First-principles data

gas-phase ReCl4 fragmenting into ReCl3 and atomic chlorine was studied in CCSD(T)//ωB97X-D3(BJ) (remark: not checked against measurements), where its bond dissociation energy (BDE) at 0 K equals 3.13 eV.

Within r2SCAN-D4//ωB97X-D3(BJ), the gas-phase dissociation MgH(OEt) → Mg(OEt) + H (remark: not checked against measurements) is found to have a bond dissociation energy (BDE) at 0 K of 2.82 eV.

Within ωB97M-V//ωB97X-D3(BJ), the gas-phase dissociation Mo(EtCp)(CO)2(NO) → Mo(EtCp)(CO)2 + NO (remark: not checked against measurements; far from the other functionals) is found to have a bond dissociation energy (BDE) at 0 K of 3.09 eV.

Within ωB97M-V//ωB97X-D3(BJ), gas-phase SbH2Cl fragmenting into SbHCl and atomic hydrogen (remark: not checked against measurements) is found to have a bond dissociation energy (BDE) at 0 K of 2.67 eV.